formula; symmetry; system; functional; valence band maximum below the vacuum level [eV]
VNbO4; I41/a; (001) surface, 10.1 Å film; DFT-r2SCAN; 4.90